Simulation summary

Formula; Space group; Case; Functional; Result
Zr2Nb2Zn; I4/mmm; spin-orbit: if heavy; anisotropic Eliashberg theory in r2SCAN; superconducting transition temperature from anisotropic Eliashberg theory in r2SCAN, including any correction for spin-orbit coupling 10.3 K
Fe3Rh2Ir3; P4/mmm; -; DFT-r2SCAN; atomic volume 13.3 Å3/atom